DFT results

Formula  System  Functional  Remark  Result
bare Ru(0001)  reaction [C8H18O3P]* + Ru(tmm)(CO)3 → [C8H18O3P]Ru(tmm)(CO)2* + CO (Ru(tmm)(CO)3 = tricarbonyl(trimethylenemethane)ruthenium) at a full inhibitor layer of octylphosphonic acid (bound by OctPO3H2 → PC8H18O3* + ½ H2; 5.7 per nm²), less one molecule per cell,, 1.57 nm² cell, gas at 10 Pa  transition-state theory on r2SCAN+rVV10  not checked against measurements; from a constrained structure, not a true saddle; the reference layer relaxed to a lower form; with estimated vibrations  log10 of the prefactor of the reaction from the adsorbed state in s⁻¹ (250 °C) 12.5; log10 of the rate constant of the reaction from the adsorbed state in s⁻¹ (250 °C) -33.0
amorphous HfO₂ surface bearing 6.7 OH groups per nm²  reaction C3H4F3S* + H* → CF3C2H4SH at a full inhibitor layer of CF3C2H4SH (bound by CF3C2H4SH + OH* → C3H4SF3* + H2O; 3.3 per nm²), surface cell area 1.19 nm²  transition-state theory on optB88-vdW//r2SCAN+rVV10  r2SCAN+rVV10 missed its lab check on layers' densities and losses; no saddle was found; one patch of a glass that a learned potential made; the loss may only thin the layer  log10 of the net rate per site in s⁻¹, ignoring competing reactions (150 °C) -8.4; log10 of the net rate per site in s⁻¹, ignoring competing reactions (250 °C) -3.2; log10 of the net rate per site in s⁻¹, ignoring competing reactions (350 °C) 0.3; log10 of the net rate per site in s⁻¹, ignoring competing reactions (450 °C) 2.7
O-terminated TiN(111) with 1 ML O on the sites of the next N layer and H on 1/3 of the O atoms  reaction O-H* + Ru(PhEt)(Et-chd) → O-Ru(PhEt)(Et-chd·H)* (Ru(PhEt)(Et-chd) = (1-ethyl-1,4-cyclohexadiene)(ethylbenzene)ruthenium), 0.93 nm² supercell, gas pressure 10 Pa  transition-state theory on r2SCAN+rVV10  this method missed its lab check on sticking probabilities; a higher saddle may lie on the way; crowded by its periodic images; the product can fall back, so it assumes a further step that takes 1 s; with estimated vibrations  log10 of the net rate per site in s⁻¹, ignoring competing reactions (150 °C) -12.3; log10 of the net rate per site in s⁻¹, ignoring competing reactions (250 °C) -12.4; log10 of the net rate per site in s⁻¹, ignoring competing reactions (350 °C) -13.2; log10 of the net rate per site in s⁻¹, ignoring competing reactions (450 °C) -13.7
methylated amorphous SiO2 (a model of SiOCH), with 2.8 Si-CH3 and 1.4 OH per nm²  reaction O-H* + Mn(iPr-amd)2 → O-Mn(iPr-amd)* + HiPr-amd (Mn(iPr-amd)2 = bis(N,N'-diisopropylacetamidinato)manganese) at a full inhibitor layer of (dimethylamino)trimethylsilane (bound by SiMe3(NMe2) + H* → SiC3H9* + C2H7N; 0.7 per nm²), 1.45 nm² cell  optB88-vdW//r2SCAN+rVV10  not checked against measurements; from a constrained structure, not a true saddle; one patch of a glass that a learned potential made; the slab may have a lower form  transition-state energy (relative to the separated reactants) -1.11 eV; activation barrier (from the adsorbed state) 0.30 eV
clean tungsten (110) surface  reaction MoF6 → MoF5* + F* at a full inhibitor layer of ethanol (bound by EtOH → C2H5O* + ½ H2; 6.7 per nm²), less one molecule per cell,, surface cell area 1.48 nm²  rev-vdW-DF2//r2SCAN+rVV10  not checked against measurements; from a constrained structure, not a true saddle; the inhibitors move aside, over an unknown barrier; the reference layer relaxed to a lower form; the top may be a constrained point on the way into the layer  transition-state energy (relative to the separated reactants) -0.45 eV; shift of the transition-state energy by the inhibitor (inhibited less uninhibited surface, each at its best site) 2.16 eV
clean copper (111) surface  reaction C2H5S2* → C2H4S + SH* at a full inhibitor layer of 1,2-ethanedithiol (bound by ethanedithiol → C2H5S2* + ½ H2; 6.1 per nm²), surface cell area 1.48 nm²  r2SCAN+rVV10  this method missed its lab check on layers' densities and losses  reaction energy (to the adsorbed products) 1.04 eV; reaction energy (to the separated products) 1.53 eV; desorption energy of the gaseous product 0.49 eV